Simulation summary

Within r²SCAN, Au substituting for Zn in Cd3ZnS3Te [P3m1] (1 in 4) is found to have a cell parameter a of 4.196 Å, a cell length c of 13.91 Å, a ⟨d⟩ from the doped site to its 4 NNs of 2.753 Å and a volumetric strain based on volume per atom of 0.621 %.

Within GGA-PBEsol, ordered Sn0.5Ge0.5 [#12] is found to have an average volume per atom of 28.5 Å3/atom.

A Hf-for-vanadium substitution in cubic V2ZrO7 [#205] (on 1 of 8 sublattice sites) was studied in Hartree-Fock, where its total magnetization of the cell equals 1 Bohr magnetons and its largest on-site spin moment equals 0.462 Bohr magnetons.

Within r²SCAN, CsRbCd2As2 [P4mm] is found to have a cell parameter a of 4.655 Å, a cell length c of 8.578 Å, a density of 5.299 g/cm3, an average nearest-neighbour interatomic distance of 3.067 Å and an average bond length from As to its 4 closest atoms of 2.817 Å.